Computed values

* monoclinic ZrO2(-111), hydroxylated (4.5 bridging OH per nm²), reaction Mo(C6H6)2 → Mo(C6H6)* + C6H6, 1.33 nm² of surface per supercell: optB88-vdW//r²SCAN+rVV10 (remark: r2SCAN+rVV10 missed its lab check on barriers; a lower path may exist; a structure isn't fully relaxed; from a constrained structure, not a true saddle) transition-state energy referenced to the reactants at infinite separation 1.18 eV
* a-SiO2 with a surface OH coverage of 4.1 per nm², reaction O-H* + ZnEt2 → O-ZnEt* + C2H6 (ZnEt2 = diethylzinc) at a full inhibitor layer of (dimethylamino)trimethylsilane (bound by SiMe3(NMe2) + H* → SiC3H9* + C2H7N; 2.8 per nm²), less one molecule per cell,, 1.45 nm² of surface per supercell: ωB97M-V//r²SCAN+rVV10 (remark: not checked against measurements; one patch of a glass that a learned potential made; the slab has a lower form) transition-state energy referenced to the reactants at infinite separation 0.28 eV, Ea from the adsorbed state 1.11 eV, ΔEr for forming the adsorbed products from the non-interacting reactants -1.70 eV, reaction energy between isolated reactants and isolated products -1.34 eV
* Al2O3 (R-3c), α-Al2O3 structure type, compressed along [0001] under uniaxial stress conditions: r²SCAN tensile modulus at low strain 465 GPa
* amorphous mixed oxide of indium, gallium and zinc in the atomic proportions 1:2:1, O atom (bonded to 1 Ga and 3 Zn at 1.86 to 2.17 Å), melt-quench model no. 3, without defects: r²SCAN (remark: such values missed their lab check; a learned potential made the glass) oxygen-17 quadrupolar coupling C_Q 1.75 MHz, quadrupolar asymmetry 0.87
* the gas-phase ion-pair formation e⁻ + RhCp(C4H6) → Rh(C4H6)⁺ + Cp⁻ + e⁻, ligand: butadiene: ωB97M-V//ωB97X-D3(BJ) (remark: not checked against measurements) thermochemical threshold Eth(0 K) 8.70 eV
* GaAs, B interstitial (B_i), +1 charge state, excluding phonon scattering by free carriers: PBEsol (partly with r²SCAN force constants) + T-matrix and Boltzmann transport (remark: the same calculation in r2SCAN missed its lab check on dopants that give free carriers; the defect's scattering is probably a little low; from a small supercell, whose images affect the defect strongly) phonon thermal conductivity at 300 K and a defect density of 1 × 10¹⁷ cm⁻³ 35.9 W/m-K, phononic thermal conductivity at 300 K with 1 × 10¹⁸ defects per cubic centimeter 35.2 W/m-K, phononic thermal conductivity at 300 K with 1 × 10¹⁹ defects per cubic centimetre 30.6 W/m-K, kph (300 K, defect conc. 1e20 cm⁻³) 18.8 W/m-K, κph (T = 300 K, n_def = 1 × 10²¹ cm⁻³) 8.53 W/m-K
* the reaction acac* → CH3C(O)CHC(CH2)O* + H* on Mo(321), acac: acetylacetonate: optB88-vdW//rev-vdW-DF2 (remark: the same calculation in rev-vdW-DF2 missed its lab check) activation energy (Ea) relative to the adsorbed reactant state 0.42 eV
* Si, defect pair of a substitutional C impurity and a substitutional N impurity (C_Si–N_Si), charge 0, spin 1/2, about C3v symmetry, nucleus: Si with 4 Si at 2.35 to 2.38 Å, 3.38 Å from the atom with the most spin, mean of 3 alike: PBEsol on HSE06 geometries (remark: sensitive to the k-mesh) local spin population from Voronoi analysis 0.028 electrons
* neutral Ne atom interacting with a neutral Fe atom in vacuum, spin treatment: unrestricted, state: lowest found: scalar-relativistic r²SCAN net number of unpaired spins at a separation of 1.1 Å 2, net number of unpaired spins at a separation of 1.2 Å 2, net number of unpaired spins at a separation of 1.3 Å 4, net number of unpaired spins at a separation of 1.4 Å 4, net number of unpaired spins at a separation of 1.5 Å 4, net number of unpaired spins at a separation of 1.6 Å 4
* the aqueous equilibrium [Cu(H2O)4]⁺ + C2H8N2 ⇌ [Cu(C2H8N2)(H2O)]⁺ + 3 H2O, ligand, in any protonation state: ethylenediamine: r²SCAN-D4/SMD//B3LYP-D4 with 12 explicit outer waters (remark: the same calculation in ωB97M-V/SMD missed its lab check; the method's mean absolute error on like measurements is 1.9 log units; a structure keeps a stray imaginary mode) common logarithm of the equilibrium binding constant at 25 °C 7.7
* the gas-phase reaction HfCl4 + cyclo[OSiH2OSiH2OSiH2] → Hf(OSiH2OSiH2OSiH2Cl)Cl3, second reactant: a molecular model of a siloxane ring of three Si; surface modeled: silica: ωB97M-V//ωB97X-D3(BJ) Eckart tunneling coefficient of the highest-lying transition state at 100 °C 1, Eckart tunneling coefficient of the highest-lying transition state at 200 °C 1, Eckart tunneling coefficient of the highest-lying transition state at 300 °C 1, Eckart tunneling coefficient of the highest-lying transition state at 400 °C 1
* amorphous In-Ga-Zn oxide (In:Ga:Zn = 2:2:1), In atom (bonded to 7 O; to 6 O without the defect; 2.75 Å from the defect) at interstitial H (charge +1; as a hydroxyl; nearest metals In at 2.5 Å, In at 2.7 Å, In at 2.7 Å, In at 2.7 Å and Zn at 2.7 Å): r²SCAN (remark: such values missed their lab check, which had only other elements; a learned potential made the glass; includes a lasting rearrangement of the glass; the sign means little, as η is near 1) C_Q(¹¹⁵In) 115 MHz, quadrupolar asymmetry 0.95